Calculated properties

At the r2SCAN level, Pd2RuTe2 (space group Ibam) shows an interband ε2 averaged over 800–2500 nm of 31.
At the r2SCAN level, VPdAl2 (space group P4/mmm) shows an interband ε2 averaged over 800–2500 nm of 30.